DFT results

Y3LuAl4 [Im-3m] was studied in DFT (LDA), where its formation energy equals -0.44 eV per atom.
Within DFT (r2SCAN), Ti2CuB2 [Cmmm] is found to have a formation energy of -0.71 eV per atom.
Li2PbGeS3Se [Cm] was studied in PET-MAD-S 1.6 (machine-learned potential), where its formation energy equals -0.95 eV per atom.
Within r2SCAN+D3(BJ), Ba5V4O15 [P-3m1] is found to have a formation energy of -2.98 eV per atom.
In2Ga2AsSb3 [Pmm2] was studied in DFT (r2SCAN), where its formation energy equals -0.25 eV per atom.
Sc3Zn [I4/mmm] was studied in DFT (r2SCAN), where its formation energy equals -0.06 eV per atom.
PtSe2Cl6 [P-1] was studied in rVV10, where its formation energy equals -0.50 eV per atom.
Within WC, Ti2PtIrCu2Al2 [P-4m2] (remark: doubtful: it includes the strain energy of another functional's geometry) is found to have a formation energy of -0.69 eV per atom.
Ti4CdC2P [P-6m2] was studied in DFT (PBEsol), where its formation energy equals -0.85 eV per atom.
Within hybrid DFT (HSE06), Ta2NbGe6 [C222] is found to have a formation energy of -0.33 eV per atom.
RbCu3Se2 [P-3m1] was studied in PET-OMAD-S (machine-learned potential), where its formation energy equals -0.36 eV per atom.
Rb2GeClBr3 [Immm] was studied in BEEF-vdW, where its formation energy equals -1.52 eV per atom.
Within vdW-DF3-opt2, TaH [Cccm] is found to have a formation energy of -0.19 eV per atom.
Within DFT (PBEsol), TiOs2Ge [Fm-3m] is found to have a formation energy of -0.38 eV per atom.
V4SiGe3 [R3] was studied in DFT (r2SCAN), where its formation energy equals -0.30 eV per atom.
Ca3GeO [Imma] was studied in DFT (LDA), where its formation energy equals -1.73 eV per atom.
PbHg3SeTe3 [R3m] was studied in revTPSS (remark: doubtful: it includes the strain energy of another functional's geometry), where its formation energy equals -0.09 eV per atom.
ScKSe2 [R3m] was studied in DFT (PBEsol), where its formation energy equals -1.51 eV per atom.
Within hybrid DFT (HSE06), SbPO4 [Cmcm] is found to have a formation energy of -1.95 eV per atom.
Sc2Te3 [R-3c] was studied in hybrid DFT (HSE06), where its formation energy equals -1.43 eV per atom.
Y2SeS2 [C2/c] was studied in DFT (r2SCAN), where its formation energy equals -2.35 eV per atom.
Na2CoSnI6 [R3] was studied in DFT (PBEsol), where its formation energy equals -0.77 eV per atom.
Within PET-MAD-S 1.6+D3(BJ) (machine-learned potential), CaGeF6 [Fm-3m] is found to have a formation energy of -3.31 eV per atom.
Within hybrid DFT (HSE06), LaAuZnGa2 [I-4m2] is found to have a formation energy of -0.67 eV per atom.